crystal; symmetry; theory; result
hexagonal LaBr₃; P6₃/m; LDA; "TDDFT absorption depth at 30.4 nm 63.0 nm; TDDFT absorption depth at 58.4 nm 12.1 nm; 30.4 nm reflectivity calculated with time-dependent DFT 0.60 %; 58.4 nm reflectivity calculated with time-dependent DFT 4.2 %; attenuation length at λ = 30.4 nm normalized to its value at λ = 58.4 nm 5.2"
LiAuSe₂; C2/c; HSE06; calculated Eg 0.00 eV
Sr4Pt4GeP3; P21; r²SCAN; "calculated density 8.01 g cm⁻³; energy above the lowest-energy combination of other phases 7 meV atom⁻¹; cohesion energy 4.85 eV/atom; Fermi-level density of states 0.47 per eV per atom"
Th₃Ru; I-42m; r²SCAN; magnetic moment 0.00 μ_B/atom
TlAgZnTe₂; I-4m2; r²SCAN+rVV10; magnetic moment 0.00 μ_B/atom
K₂TlAgF₆; R3; the learned potential PET-MAD, at its own relaxed structure and not DFT's; "relaxed volume (MLIP only) 18.22 Å3/atom; E_form (relaxed and evaluated with an ML potential) -2.282 eV/atom; distance to the convex hull for the structure optimised solely with a machine-learnt potential 49 meV atom⁻¹"
CaGaBr; P4/nmm; r²SCAN+rVV10; magnetic moment 0.00 μ_B/atom
Ti₄NbC₄N; R-3m; PBEsol; "ω_log 43.2 meV; defect-free London length λL 46 nm; intrinsic coherence length ξ0 519 nm; superconducting gap anisotropy on the Fermi surface 41 %; λ⟨ω²⟩ 1182 meV²"
Hf₃HgN; Cmcm; r²SCAN+rVV10; volume per atom 17.2 Å3/atom
CsCo₂As₂; I4/mmm; r²SCAN; r2SCAN square-wire resistivity ρ (w = 8 nm, T = 300 K) 28.8 micro-ohm cm
ordered RuSe₁.₅S₀.₅; R-3; r²SCAN+rVV10; calculated Eg 0.46 eV
LaLuMn2O6; R3; r²SCAN; "maximum magnetic moment on an individual atom 3.49 μ_B; saturation magnetization 0.80 T; absolute value of the spin polarization at EF 100 %; energy by which FM order is favored over the best competing order 26.4 meV per magnetic atom"
LiY₂Ir₂I₂; R-3m; r²SCAN+rVV10; volume per atom 26.6 Å3/atom
AgBr₂; C2/m; r²SCAN+D4; heat of formation -0.31 eV/atom
YIr₃GaSi; C2/m; PBEsol; magnetic moment 0.00 μ_B/atom
MoAl₅; R-3c; r²SCAN; heat of formation -0.26 eV/atom